DFT results

Compound & Space group & Method & Remark & Energy difference ΔE with respect to the C2 phase [meV per atom] \\
\hline
stishovite (silica) & - & DFT-PBE & - & 155.2 \\
TeSe & P63mc & optB88-vdW & doubtful: it includes the strain energy of another functional's geometry & 371.4 \\